| formula | symmetry | case | method | remark | result |
|---|---|---|---|---|---|
| gas-phase reaction Al2(C2H5)6 → 2 Al(C2H5)3 | - | - | CCSD(T)//PBE0-D3(BJ) | not checked against measurements | reaction enthalpy for dissociation at 298 K 91.8 kJ mol⁻¹ |
| amorphous InGaZnO4 of low density (5.53 g/cm³) | - | O atom (bonded to 1 In and 2 Zn; 3.29 Å from the defect) at an O vacancy (charge 0; the missing O was bonded to 2 Ga and 2 Zn; nearest metals Ga at 1.2 Å, Zn at 1.8 Å, Zn at 1.9 Å, Ga at 2.6 Å and Ga at 2.9 Å) | DFT-r2SCAN | not checked against measurements; a learned potential made the glass; with the core hole its sign may differ | initial-state ΔBE(O 1s) vs. the O mean in the defect-free film -1.00 eV; change in the atom's initial-state O 1s binding energy on introducing the defect 0.12 eV |
| copper (Cu) | Fm-3m, cubic | pair of substitutional molybdenum (replacing copper) and interstitial nitrogen atoms, 108-site supercell, pair separation 1.84 Å, 4 common host neighbors, N coordinated by 5 Cu | RPBE on rescaled r²SCAN geometries | not checked against measurements | binding energy Eb (positive values indicate an attractive interaction) 1.409 eV |
| ferroelectric lithium tantalate | - | interstitial ruthenium (Ru_i) | r²SCAN with HSE06 band edges | a lower state may be missing | no-phonon line energy for hole trapping by the defect in charge state +2 2.74 eV; lattice relaxation energy for hole capture by the +2 charge state 0.90 eV; average phonon energy for hole capture in charge state +2 63 meV; S (Huang–Rhys, lower bound) for h⁺ capture at q = +2 14.3; classical barrier for nonradiative hole capture in charge state +2 0.93 eV; emission FWHM at 300 K for hole capture in charge state +2 0.61 eV |
| tetragonal (P42/nmc) phase of Hf0.5Zr0.5O2 doped with Zn on 3.12% of cation sites, with 1.56% of the O sites vacant for charge compensation | - | in-plane lattice fixed to the polar phase's (001) plane at 0% biaxial strain, most stable orientation of this phase, one Zr16Hf15ZnO63 special quasirandom structure | r²SCAN+rVV10 | this method missed its lab check | one third of the trace of the static dielectric tensor at fixed strain 55.7; static ε^S33 in the film frame, with the fourfold axis in the film plane 75.6; smallest eigenvalue of the static εr tensor at zero strain change 18.8; second-largest principal static permittivity at constant strain 68.0; maximum principal static dielectric constant, strain-clamped 80.3 |
| surface reaction SiH2CH2CHCH2_ads → CH2CHCH2_ads + SiH2_ads at the Co/Si-terminated (110) surface of CoSi2 | - | - | optB88-vdW//rev-vdW-DF2 | not checked against measurements | reaction energy at infinite separation of the adsorbed species 0.59 eV |
| bare Ir(111) | - | surface Ir atom (bonded to 9 Ir, and to N of the adsorbate; 0.1 Å above the adsorbate-free surface's top heavy atom; one of 2 alike) beside intact adsorbed benzotriazole, coverage 0.98 per nm² | RPBE ΔSCF on r²SCAN+rVV10 geometries | its lab check passed, but had no case like this | Ir 4f7/2 XPS peak position on a Fermi-referenced binding-energy scale calibrated with one measured line 60.55 eV; Ir 4f7/2 binding energy shift relative to the substrate peak -0.26 eV |
| H-terminated Si(111) (one H per surface Si atom) | - | etch step (*Si)3Si• + CH3F(g) → (*Si)3SiF + CH3(g) (the dangling bond taking F from CH3F), cell area 1.15 nm² | HSE06-D3(BJ)//r²SCAN+rVV10 with a ωB97M-V cluster correction | r2SCAN+rVV10 missed its lab check on barriers; semilocal DFT tends to lower or remove radicals' barriers | reaction barrier measured from the adsorbed initial state 0.99 eV; TS energy relative to isolated reactants 0.85 eV; reverse activation energy relative to the adsorbed products 1.91 eV; max(E_later − E_earlier) over all pairs of states on the reaction pathway, desorption included 0.99 eV |
| dissociation step *NH2NH → *NH2 + *NH on the (110) facet of Mo | - | - | r²SCAN+rVV10//rev-vdW-DF2 | the same calculation in rev-vdW-DF2 missed its lab check | activation energy from the adsorbed reactant 0.52 eV |
| rutile (titanium dioxide) | - | iron replacing titanium (Fe_Ti), charge -2, spin 2, about D2h symmetry, nucleus: O with 2 Ti at 1.86 Å and 1 Fe at 2.10 Å, 2.1 Å from the atom with the most spin, mean of 4 alike | DFT-HSE06 | - | isotropic hyperfine parameter a for ¹⁷O -9.31 MHz; anisotropic part b of the ¹⁷O hyperfine interaction (A∥ = a_iso + 2b) -1.49 MHz; nuclear quadrupole coupling constant of ¹⁷O 1.25 MHz; η 0.78; local spin population from Voronoi analysis 0.034 electrons; integrated s spin density inside the atomic PAW sphere 0.004 electrons |
| bare Ru(0001) | - | reaction [C2H3O2]* + HfCl4 → Cl* + [C2H3O2]HfCl3* at a full inhibitor layer of acetic acid (bound by AcOH → C2H3O2* + ½ H2; 7.6 per nm²), less one molecule per cell,, 1.57 nm² cell | optB88-vdW//r²SCAN+rVV10 | not checked against measurements; a higher saddle may lie on the way | ETS relative to the separated reactants -0.54 eV; energy barrier with respect to the adsorbed state 0.55 eV |
| two-atom system of uncharged Ca and Kr in free space | - | lowest electronic state found, classical scattering, repulsive part of the potential, vs. center-of-mass energy | scalar-relativistic PBE0 | not checked against measurements | σm at 100 eV 4.48 Å²; σm at 300 eV 2.54 Å²; σm at 1000 eV 1.21 Å²; σm at 3000 eV 0.587 Å² |
| tetragonal hafnium oxide | - | hydrogen replacing oxygen (H_O) | DFT-HSE06 | the carriers may be the host's own; the host's gap may be too narrow; this method missed its lab check | (3+/+) defect level above the top of the valence band 3.32 eV; (3+/+) defect level below the bottom of the conduction band 3.00 eV |
| hexagonal lanthanum oxide | - | manganese replacing lanthanum (Mn_La), total magnetic moment 1 μB for q = +3 and 2 μB for q = +2 | DD-r²SCAN | the spin is unsure; may be a broken-symmetry spin state; such values missed their lab check | ΔE_rel at q = +3, initial geometry q = +2 1.08 eV; S (q = +3, from the q = +2 geometry) 39; effective harmonic phonon energy of the q = +3 potential energy curve in the +3/+2 configuration coordinate diagram 23 meV; ΔE_rel at q = +2, initial geometry q = +3 1.19 eV; S (q = +2, from the q = +3 geometry) 40; effective harmonic phonon energy of the q = +2 potential energy curve in the +3/+2 configuration coordinate diagram 25 meV |
| CH3NHCH2* → CH3NHCH* + H* step on the Si-terminated RhSi(011) slab (MnP prototype, axes b < a < c) | - | - | r²SCAN+rVV10//rev-vdW-DF2 | the same calculation in rev-vdW-DF2 missed its lab check | activation energy from the adsorbed reactant 0.82 eV |
| CH3N(CH3)CH2CH2NCH2 on the Ni/Si-terminated (111) surface of NiSi | - | - | rev-vdW-DF2 | this method missed its lab check on binding energies | free energy of adsorption with harmonic vibrational contributions at 200 °C and 10 Pa -1.13 eV; free energy of adsorption with harmonic vibrational contributions at 300 °C and 10 Pa -0.80 eV; free energy of adsorption with harmonic vibrational contributions at 400 °C and 10 Pa -0.47 eV |